Computed values

Q: What does r2SCAN give for NaAgGaBO4 (I-4)?
A: The mixing energy relative to Ag2GaBO4 and Na2GaBO4 in the I-4 structure is -1.580 meV per atom.